We ran HSE06+D3 on an atomically thin sheet of InS3Si (space group #12) (1-layer-thick film) (remark: doubtful: this method may have relaxed the cell to another structure than the given one) and found that its ionization potential is 6.39 eV.